Formula & System & Functional & Remark & Result \\
\hline
amorphous In-Zn oxide (In:Zn = 1:3) & O atom (bonded to 4 Zn at 1.92 to 2.15 Å), defect-free, quenched sample 3 & r²SCAN & such values missed their lab check; a learned potential made the glass & quadrupole coupling C_Q of ¹⁷O 3.26 MHz; field-gradient asymmetry η 0.28 \\
amorphous InGaZnO4 of low density (5.53 g/cm³) & O atom (bonded to 2 Ga and 1 Zn at 1.84 to 1.89 Å), defect-free, quenched sample 7 & r²SCAN with semicore states & such values missed their lab check; a learned potential made the glass & quadrupole coupling C_Q of ¹⁷O 5.32 MHz \\
amorphous phase of In-Ga-Zn-O with 1:3:6 cation stoichiometry & O atom (bonded to 4 Zn at 1.92 to 2.14 Å), quenched sample no. 4, free of defects & HSE06 on r²SCAN geometries & such values missed their lab check; a learned potential made the glass & quadrupole coupling C_Q of ¹⁷O -1.39 MHz \\
amorphous phase of In-Ga-Zn-O with 1:1:2 cation stoichiometry & O atom (bonded to 1 In, 1 Ga and 2 Zn at 1.87 to 2.18 Å), quenched sample no. 1, free of defects & r²SCAN with semicore states & such values missed their lab check; a learned potential made the glass & quadrupole coupling C_Q of ¹⁷O -2.86 MHz \\
amorphous phase of In-Ga-Zn-O with 4:1:1 cation stoichiometry & O atom (bonded to 3 In and 1 Ga at 1.90 to 2.31 Å), quenched sample no. 4, free of defects & HSE06 on r²SCAN geometries & such values missed their lab check; a learned potential made the glass & quadrupole coupling C_Q of ¹⁷O 2.40 MHz \\
amorphous In-Ga-Zn oxide (In:Ga:Zn = 2:1:2) & O atom (bonded to 1 In, 2 Ga and 1 Zn at 1.85 to 2.19 Å), defect-free, quenched sample 1 & HSE06 on r²SCAN geometries & such values missed their lab check; a learned potential made the glass & quadrupole coupling C_Q of ¹⁷O 2.73 MHz \\
amorphous phase of In-Ga-Zn-O with 3:1:2 cation stoichiometry & O atom (bonded to 2 In, 1 Ga and 1 Zn at 1.82 to 2.29 Å), quenched sample no. 6, free of defects & LAK on r²SCAN geometries & such values missed their lab check; a learned potential made the glass & quadrupole coupling C_Q of ¹⁷O 3.33 MHz \\
amorphous phase of In-Ga-Zn-O with 5:1:6 cation stoichiometry & O atom (bonded to 1 In and 3 Zn; 3.08 Å from the defect) at an O vacancy holding one H (charge +1; as H on metal; the missing O was bonded to 1 In, 1 Ga and 2 Zn; nearest metals Ga at 1.8 Å, Zn at 2.0 Å, In at 2.1 Å, Zn at 2.7 Å and Zn at 3.0 Å) & HSE06 on r²SCAN geometries & such values missed their lab check; a learned potential made the glass & quadrupole coupling C_Q of ¹⁷O 4.16 MHz \\